First-principles data

According to TASK on r²SCAN+rVV10 geometries, 2H-MoS2 (P63/mmc) containing 2.3×10²¹ cm⁻³ substitutional F_S defects (6.25% of S sites) (layered bulk, q = 0 dopants in a periodic supercell, cell fixed at the host r2SCAN+rVV10 lattice, dopant site m, spin-orbit coupling not included) (remark: not checked against measurements; another form is close in energy, and other methods may prefer it) has a shift on doping of the fourth-lowest level into which the conduction band edge splits (majority spin) of 0.155 eV and a spectral weight of the fourth-lowest level into which the conduction band edge splits (majority spin) of 29 %.